Ru(cyclo[CH2CHCHCHCHCH])(PhEt) adsorbed on Ru(10-11), PhEt: ethylbenzene; rev-vdW-DF2 (remark: an adsorbate's ring lies on the surface, and has nearly left its metal); sum of net atomic Bader charges over the adsorbate: -0.64 e; adsorption-induced work function shift Δφ for a surface area of 1.59 nm² per adsorbate: -1.14 eV; harmonic ν_max of the adsorbate: 3058 cm⁻¹